DFT results

formula	symmetry	method	atomic volume [A^3/atom]
GePb2	P-3m1	DFT (PBEsol)	27.5
Pb₂SnCd₂Te₅	R3m, no. 160	MACE-MPA-0 (machine-learned potential)	32.2